Formula	Space group	System	Method	Remark	Principal ¹⁷O hyperfine value (smallest in size) [MHz]	Principal ¹⁷O hyperfine value (middle in size) [MHz]	Principal ¹⁷O hyperfine value (largest in size) [MHz]	Core-polarization part of the isotropic ¹⁷O hyperfine coupling [MHz]
θ-alumina	-	gallium incorporated on the aluminum sublattice next to an oxygen vacancy, charge +1, spin 1/2, on the Al site with 4 O at a mean 1.77 Å and the O site with 3 Al at a mean 1.83 Å, about Cs symmetry, nucleus: O with 4 Al at 1.85 to 2.00 Å, 4.05 Å from the atom with the most spin	hybrid DFT (HSE06)	this charge is never the stable one	-10.5	-10.6	-17.6	1.54
alpha-quartz silica	-	gallium incorporated on the silicon sublattice next to lithium at an interstitial site, charge -1, spin 1/2, about C1 symmetry, nucleus: O with 1 Si at 1.57 Å and 1 Ga at 1.88 Å, 1.88 Å from the atom with the most spin	hybrid DFT (HSE06)	this charge is never the stable one	-99.9	-101	-158	14.1
monoclinic hafnium oxide	-	niobium incorporated on the hafnium sublattice, charge 0, spin 1/2, about C1 symmetry, nucleus: O with 1 Nb at 2.00 Å and 2 Hf at 2.07 to 2.13 Å, 2.0 Å from the atom with the most spin	hybrid DFT (HSE06)	-	-3.18	6.18	9.54	0.40
monoclinic ZrO2	P21/c	N on O's site next to Y on Zr's site, charge -1, spin 1/2, on the O site with 4 Zr at a mean 2.21 Å, about C1 symmetry, nucleus: O with 3 Zr at 2.13 to 2.24 Å and 1 Y at 2.29 Å, 2.81 Å from the atom with the most spin	hybrid DFT (HSE06)	this charge is never the stable one	-1.20	-1.28	-12.1	2.73
α-quartz GeO2	P3121	Y on Ge's site next to Y on Ge's site, charge -1, spin 1/2, about C1 symmetry, nucleus: O with 1 Ge at 1.81 Å, with the most spin	hybrid DFT (HSE06)	this charge is never the stable one	93.2	95.8	-305	114